DFT results

With rigid-ion Morse (force field), we obtain for ordered Ge0.5Si0.5O2 (Cmmm) (biaxially strained by +1.6% in the (010) plane) an energy relative to the unstrained cell of 9.470 meV/atom and a mean in-plane stress, positive in tension of 10.38 GPa.
With SevenNet-0 (machine-learned potential), we obtain for ordered MgSe0.4Te0.6 (I-4m2) (ε_[001] = -0.8%, uniaxial) an energy relative to the unstrained cell of 0.165 meV/atom and a uniaxial stress, positive in tension of -0.209 GPa.
Calculations on Li2TlAsI6 (R-3) (ε_[0001] = +2%, uniaxial) with WC yield an energy relative to the unstrained cell of 0.555 meV/atom and a uniaxial stress, positive in tension of 0.261 GPa.
With r2SCAN meta-GGA, we obtain for Pb2Sn2SSe3 (Pmm2) (+0.75% uniaxial strain along [010]) an energy relative to the unstrained cell of 0.598 meV/atom and a uniaxial stress, positive in tension of 0.905 GPa.
Calculations on Ga4AlPAs4 (R3m) (biaxially strained by -0.75% in the (0001) plane) with r2SCAN meta-GGA yield an energy relative to the unstrained cell of 1.413 meV/atom and a mean in-plane stress, positive in tension of -1.373 GPa.
Calculations on beta-MoGe2 (I4/mmm) (+4.5% shear strain between [001] and [100]) with PET-MAD-S 1.6 (machine-learned potential) yield an energy relative to the unstrained cell of 14.63 meV/atom and a shear stress of 6.978 GPa.
Calculations on Rh2Co3Ni (C2/m) (ε_[001] = +1%, uniaxial) with SevenNet-l3i5 (machine-learned potential) yield an energy relative to the unstrained cell of 0.493 meV/atom and a uniaxial stress, positive in tension of 1.329 GPa.
With DFT-LDA, we obtain for LaH2I (P-3m1) (applied [11-20]–[0001] shear of +3.6%) an energy relative to the unstrained cell of 0.658 meV/atom and a shear stress of 0.290 GPa.
Calculations on MgO (magnesium oxide) (biaxially strained by +3.6% in the (110) plane) with DFT (PBEsol) yield an energy relative to the unstrained cell of 25.44 meV/atom and a mean in-plane stress, positive in tension of 12.01 GPa.
Calculations on chalcopyrite cadmium germanium phosphide (ε = -1.5% along [001], all other strain components zero) with optB88-vdW yield an energy relative to the unstrained cell of 1.433 meV/atom and a uniaxial stress, positive in tension of -1.296 GPa.
With DFT (PBEsol), we obtain for ScTaO4 (scandium tantalate) (I-4m2) (ε_[001] = -2.25%, uniaxial) an energy relative to the unstrained cell of 2.953 meV/atom and a uniaxial stress, positive in tension of -2.980 GPa.
With DFT (PBEsol), we obtain for NaBiHf2O6 (R3) (+1% uniaxial strain along [11-20]) an energy relative to the unstrained cell of 0.769 meV/atom and a uniaxial stress, positive in tension of 1.864 GPa.
Calculations on beta-tin (ε = -3.6% along [100], all other strain components zero) with r2SCAN meta-GGA (remark: doubtful) yield an energy relative to the unstrained cell of 8.717 meV/atom.
Calculations on Sr4As2ClBr (P2/m) (under biaxial strain of +2% in the (100) plane, other dimensions fixed) with DFT (PBEsol) yield an energy relative to the unstrained cell of 6.191 meV/atom and a mean in-plane stress, positive in tension of 1.534 GPa.
With r2SCAN meta-GGA, we obtain for LiScPb2O6 (R3) (+1.6% uniaxial strain along [11-20], other dimensions held) an energy relative to the unstrained cell of 1.959 meV/atom and a uniaxial stress, positive in tension of 3.088 GPa.
With PET-OMAD-S (machine-learned potential), we obtain for Au3Cu (I4/mmm) (under biaxial strain of +2.4% in the (100) plane, other dimensions fixed) an energy relative to the unstrained cell of 17.10 meV/atom and a mean in-plane stress, positive in tension of 6.845 GPa.